formula & symmetry & system & functional & remark & result \\
\hline
hydroxylated α-cristobalite SiO₂(101) (single silanols, 4.9 OH/nm²) & - & C atom (in C6H18N3O3Zr; bonded to 2 H, N and O) of the adsorbed product of the step O-Zr(NMe2)3* + O3 → O-Zr(NMe2)2(NMeCH2-OOOH)* (earlier: Zr(NMe2)4 binds at O-H and loses NMe2 as HNMe2), surface concentration Γ = 0.61 nm⁻² & r2SCAN on r2SCAN+rVV10 geometries & the product may have lower forms & initial-state Bader charge of C (no core hole) 0.80 e; QTAIM charge of C in the presence of the core hole, including the hole's charge -0.29 e; ΔN_Bader of the adsorbate (core-hole state minus ground state, overestimates charge transfer) 0.11 \\
Zr(cyclo[CCHCHCHCH])Cp adsorbed on Al-terminated D023-ZrAl3(110) & - & - & r2SCAN+rVV10//rev-vdW-DF2 & the same calculation in rev-vdW-DF2 missed its lab check; an adsorbate's ring lies on the surface, and has nearly left its metal & formation energy w.r.t. Zr(s) + CH₄(g) + H₂(g) 9.92 eV \\
4H-SiC & P63mc & Cl on C's site next to Ti on Si's site, 4H polytype, charge -1, spin 1, on the quasi-cubic site of C and the quasi-cubic site of Si, about Cs symmetry, nucleus: Si with 3 C at 1.82 to 1.84 Å and 1 Cl at 2.22 Å, 3.8 Å from the atom with the most spin, mean of 2 alike & HSE06 & the isotropic part lacks core polarization & Si-29 contact hyperfine constant -16.4 MHz; axial spin-dipolar term b of the ²⁹Si A-tensor (A∥ = a_iso + 2b) -1.56 MHz \\
hexagonal NbSi₂ (niobium disilicide) & P6₂22 & B at a vacancy trap on the Nb sublattice, B coordinated by 4 Si & r2SCAN & rough, from a coarse k-mesh & V_rel 1.8 Å^3 \\
zinc-blende GaAs & F-43m & O on As's site next to Si on Ga's site, in its lowest form at each charge & r2SCAN & - & lowest principal elastic dipole moment at charge +2 and E_F = E_v (positive sign: defect expands the lattice) -7.4 eV; second-largest principal value of the elastic dipole tensor P_ij at q = +2 with the Fermi level at the valence band edge (positive sign for expansion) 2.2 eV; P_max(q = +2, E_F = E_VBM), largest eigenvalue of the elastic dipole tensor (positive = expansion) 2.9 eV \\
gaseous Ru(C2H5)Cl3 & - & - & ωB97M-V//ωB97X-D3(BJ) & a ground state's spin is unsure & ground-state multiplicity 1 \\
Rh(CH₂CHCH₂)₃* dissociation into Rh(CH₂CHCH₂)₂* and CH₂CHCH₂* on O-precovered Rh(211) (7.9 O/nm²) & - & slab cell with a surface area of 1.78 nm² & rev-vdW-DF2 & this method missed its lab check on clean surfaces' barriers & energy barrier for the surface reaction from the adsorbed initial state 0.29 eV; E_TS relative to the gas-phase reactant -1.65 eV \\
the reaction HBr* → Br* + H* on Sc/Si-terminated ScSi(010) (axes c < a < b) & - & - & r2SCAN+rVV10//rev-vdW-DF2 & not checked against measurements & reaction energy at infinite separation of the adsorbed species -2.81 eV \\
Cu & Fm-3m & cleavage through a sheet of Cr on Cu sites in the (100) plane, 3.92 Cr per nm² or 1 per 4 primitive cells of the plane, neutral cell, cut between atomic planes 1.79 Å apart & RPBE on rescaled r2SCAN geometries & the same calculation in r2SCAN missed its lab check & segregation energy per Cr atom from the bulk to the relaxed fracture surface (negative for an embrittler) 0.10 eV; relative shift of the relaxed separation work from the pure-crystal value 2.4 % \\
Ru(Me-amd)(CO)2 adsorbed on Al/Ru-terminated RuAl(110) & - & Me-amd: N,N'-dimethylacetamidinate & rev-vdW-DF2 & - & closest Ru(ads)–Al(surf) contact 2.26 Å; minimum Ru-Ru bond length between adsorbate and surface 2.90 Å; closest N(ads)–Ru(surf) contact 2.08 Å; closest C(ads)–Ru(surf) contact 1.90 Å; maximum Ru-N bond length within the adsorbate 2.17 Å; maximum C-N bond length within the adsorbate 1.47 Å \\
N₂H₄* → 2 NH₂* on CH₂CHCH₂-precovered Mo(321) (2.7 CH₂CHCH₂/nm²) & - & slab cell with a surface area of 1.11 nm² & optB88-vdW//rev-vdW-DF2 & not checked against measurements; the layer rearranges into a higher form than its reference, and a lower one may exist & reaction energy at infinite separation of the adsorbed species -3.30 eV \\
gaseous SiMe(OH) & - & name: hydroxo(methyl)silicon & binary-encounter-Bethe (BEB) theory on G0W0 levels//ωB97X-D3(BJ) & not checked against measurements & total electron-impact ionization cross section at 10 eV 0.305 Å²; total electron-impact ionization cross section at 12 eV 0.751 Å²; total electron-impact ionization cross section at 15 eV 1.65 Å²; total electron-impact ionization cross section at 20 eV 3.66 Å²; total electron-impact ionization cross section at 30 eV 6.36 Å²; total electron-impact ionization cross section at 50 eV 8.41 Å² \\
cluster of 2 Mo atoms on the bare GaN(101̄0) surface & - & lowest-lying isomer found, unreacted with the support & PBEsol & the same calculation in r2SCAN+rVV10 missed its lab check; the intact adatom is only metastable & E_b/n relative to isolated adatoms (positive = attractive) 1.21 eV; reaction energy for cluster(N) → cluster(N−1) + isolated adatom, all adsorbed 2.42 eV \\
cubic Si (silicon) & Fd3̄m & selenium replacing silicon at the Shockley partial of 90° character, Burgers vector 1/6⟨112⟩, line along ⟨110⟩, glide plane (111), core structure: glide set, with the double-period reconstruction, one defect per 15.4 Å of line & r2SCAN & - & shortest interatomic distance from Se in the bulk crystal (charge state +1) 2.54 Å; Löwdin charge of Se in the bulk, charge state +1 0.04 e; Hirshfeld-projected atomic moment of selenium in the bulk for defect charge +1 0.05 μB \\
bare β-Si₃N₄(0001) slab & - & etch step PF3(g) → F (on 1 Si) + PF2 (on 1 N and 1 Si) (PF3 breaking its P-F bond), A_cell = 1.50 nm² & r2SCAN+rVV10 & not checked against measurements; the surface is metastable, as it has a lower form & ΔE (separated reactants → product) -4.72 eV \\
the reaction Me-amd* → CH3NC(CH3)NCH2* + H* on Co/Si-terminated CoSi2(110) & - & Me-amd: N,N'-dimethylacetamidinate & optB88-vdW//rev-vdW-DF2 & not checked against measurements & reaction energy at infinite separation of the adsorbed species -0.14 eV \\
monoclinic hafnium oxide & - & point defect Agᵢ, charge +2, spin 1/2, about Ci symmetry, nucleus: Ag with 4 O at 2.07 Å and 2 Hf at 2.59 Å, part of the defect and with the most spin & HSE06 & transition-metal guests' couplings missed their lab check; the orbital term is left out, and may be large & axial component b of the ¹⁰⁷Ag hyperfine tensor (A_∥ = A_iso + 2b) 29.8 MHz \\
one Y atom dissolved in the fluorosilicate dielectric (SiOF) with 7% F & - & charge q = +1, average of all cells & DD-PBE0 on r2SCAN geometries & not checked against measurements; the glass is a bond-switching model; a lower path may be missing; charge or spin leaves the guest in some cells; an electronic state is unsure & activation barrier for moving 10 Å from the ground-state site 3.08 eV \\
a-InGaO (In:Ga = 1:5) & - & Ga atom (bonded to 5 O; 3.29 Å from the defect) at an O vacancy holding two H (charge 0; as two H on metals; the missing O was bonded to 3 Ga; nearest metals Ga at 1.9 Å, Ga at 1.9 Å, Ga at 2.1 Å, Ga at 3.1 Å and Ga at 3.6 Å) & LAK on r2SCAN geometries & such values missed their lab check; a learned potential made the glass & ⁷¹Ga NMR quadrupolar coupling parameter C_Q 12.0 MHz \\
amorphous HfO₂ film on amorphous Al₂O₃ & - & Al atom (bonded to 5 O at 1.81 to 2.00 Å; 2.7 Å from the defect's centre; 0.2 Å into the amorphous Al2O3 from the interface) at an O vacancy (charge +2; 0.5 Å into the amorphous HfO2 from the interface) in a stack & PBEsol ΔSCF on HSE06 geometries & atoms' shifts narrowly missed their lab check; one small model of the interface; includes a wider rearrangement of the stack; atoms move off their sites; the frozen core made Al's shifts 12% off in test molecules & Al 2p core-level shift relative to the same atom in the defect-free structure 0.18 eV; initial-state term of ΔE_B(Al 2p) relative to the same atom in the defect-free model 0.17 eV; final-state component of the Al 2p CLS vs. the same atom in the defect-free cell 0.01 eV \\
amorphous In-Ga-Zn oxide (In:Ga:Zn = 1:3:6) & - & O atom (bonded to 2 Ga and 2 Zn; 1.78 Å from the defect) at an O vacancy with one H 4.0 Å away (charge -1; as H on metal; the missing O was bonded to 2 Ga and 2 Zn; the metals nearest to the vacant site are Ga at 1.3 Å, Zn at 1.8 Å, Zn at 2.0 Å, Zn at 3.1 Å and Ga at 3.6 Å) & HSE06 on r2SCAN geometries & such values missed their lab check; a learned potential made the glass; metals trap two of the electrons, and in HSE06 such forms are almost never as stable as charge +1; includes a lasting rearrangement of the glass & ¹⁷O quadrupolar coupling constant C_Q 2.78 MHz \\
amorphous In-Zn oxide (In:Zn = 1:1) & - & O atom (bonded to 1 In and 2 Zn at 1.91 to 2.11 Å), defect-free, quenched sample 5 & HSE06 on r2SCAN geometries & such values missed their lab check; a learned potential made the glass & ¹⁷O quadrupolar coupling constant C_Q 4.64 MHz \\
a-GaZnO (Ga:Zn = 5:1) & - & Ga atom (bonded to 4 O; 3.80 Å from the defect) at an O vacancy holding one H (charge +1; as H on metal; the missing O was bonded to 3 Ga; nearest metals Ga at 1.6 Å, Ga at 1.9 Å, Ga at 3.0 Å, Ga at 3.2 Å and Ga at 3.6 Å) & HSE06 on r2SCAN geometries & such values missed their lab check; a learned potential made the glass; includes a lasting rearrangement of the glass & ⁷¹Ga NMR quadrupolar coupling parameter C_Q -18.6 MHz \\
clean Pd(111) & - & ordered monolayer of the phosphonic acid C10H6F17O3P (R-PO(OH)2 → RPO3H* + ½ H2, R = 1H,1H,2H,2H-perfluorodecyl) & r2SCAN+rVV10 on rev-vdW-DF2 geometries & not checked against measurements; r2SCAN+rVV10's magnetism here may be an artefact; a small difference, which magnifies errors & differential reaction energy per molecule from 3.05 to 3.81 molecules/nm² (negative = favorable) -1.9 eV \\
Si₄O₅N₂/Si(001) stack & - & N atom (bonded to 3 Si at 1.75 to 1.88 Å; 2.9 Å from the defect's centre; 2.0 Å into the amorphous Si4O5N2 from the interface) at an N vacancy (charge 0; spin moment 1 μB; 1.6 Å into the amorphous Si4O5N2 from the interface) in a stack & PBEsol ΔSCF on HSE06 geometries & atoms' shifts narrowly missed their lab check; one small model of the interface; the carrier is trapped on other atoms nearby & N 1s core-level shift in the initial-state approximation, relative to the average for atoms inside the amorphous Si₄O₅N₂ in the absence of the defect 0.76 eV; core-hole screening part of the nitrogen 1s XPS peak shift from the mean position inside the defect-free amorphous Si₄O₅N₂ layer -0.73 eV \\
Ru(CO)₅_ads → Ru(CO)₄_ads + CO_ads on the Ru(0001) slab (areal density of preadsorbed CO = 3.8 nm⁻²) & - & slab cell with a surface area of 1.59 nm² & harmonic transition-state theory on r2SCAN+rVV10//rev-vdW-DF2 & the same calculation in rev-vdW-DF2 missed its lab check on clean surfaces' barriers; a ligand is bound by another atom than usual; it may split as it lands; the saddle is mainly another motion than the bond's breaking; may be too fast, as any rise to the separated fragments isn't counted & log10(k_f/s⁻¹) at 200 °C 11.8; log10(k_f/s⁻¹) at 300 °C 12.0; log10(k_f/s⁻¹) at 400 °C 12.2 \\
Ta2AlC & P63/mmc & Si migration by the vacancy mechanism, on Al's site, paired with a vacancy of Al & r2SCAN & - & m_Si at the TS 0 μB; saddle-point relaxation volume -2.6 Å^3; d_min(Si-Ta) at the TS 2.77 Å; d_min(Si-Al) at the TS 3.08 Å \\
Si(OH)₃-NH₂ + HF reaction in water (Si–N bond breaking, silicon nitride cluster model) & - & 4 extra explicit H2O, [etchant] = 1 M, associative pathway & B3LYP-D4/C-PCM & this method missed its lab check; ωB97M-V's Si-N barriers are far below those from measured etch rates & free energy difference at 25 °C between the two points that fix the ωB97M-V barrier (upper minus lower) 10.0 kJ/mol \\
amorphous In-Ga oxide (In:Ga = 1:2) & - & Ga atom (bonded to 5 O; to 4 O without the defect; 2.35 Å from the defect) at interstitial H (charge -1; as a hydroxyl; nearest metals Ga at 2.4 Å, Ga at 2.6 Å, In at 2.7 Å, Ga at 2.9 Å and In at 2.9 Å) & r2SCAN & not checked against measurements; a learned potential made the glass; metals trap two of the electrons, and in HSE06 such forms are almost never as stable as charge +1; includes a lasting rearrangement of the glass; without the cell's charged background, about 0.2 eV higher per unit of positive charge; with the core hole its sign may differ & initial-state Ga 1s binding energy relative to the average for gallium in the defect-free film 0.35 eV; change in the atom's initial-state Ga 1s binding energy on introducing the defect 0.31 eV \\
orthorhombic ZrSi₂ (zirconium disilicide) & Cmcm & unsupported nanowire of diameter 0.59 nm with its axis along [100], made, modeled as a periodic Zr₂Si₄ cell of 6 atoms & PBEsol on rescaled r2SCAN geometries & not checked against measurements & energy per atom relative to the bulk crystal at 0 K 1.555 eV per atom; surface excess energy based on nominal area at 0 K 2.23 J m⁻² \\
silicon-rich hydrogenated amorphous silicon nitride (SiN:H) with 13% H (modelled as Si52N56H16) & - & reaction Si-N + HBr → Si-Br + H-N of one molecule with one Si-N bond, at one 1.73 Å bond picked as typical, with the attacked Si bonded to 1 H and 3 N, and the leaving N to 1 H and 2 Si at angles of 107° and 149° to the bond & PBE0-D3(BJ) on r2SCAN+rVV10 geometries & the glass is a bond-switching model & calculated E_g (Γ point, unreacted cell without the molecule) 3.99 eV \\
N vacancy in the near-interface region of Si₃N₄ on polar-face GaN & - & interface 2, GaN (0001̄) (N face)/amorphous Si₃N₄, d = 2.2 Å into the Si₃N₄, site bonded to 3 Si atoms & HISS & one site in one model; not converged with the cell's size; the same calculation in HSE06 missed its lab check & Fermi level position above the GaN VBM where the stable charge state changes between +1 and 0 3.83 eV \\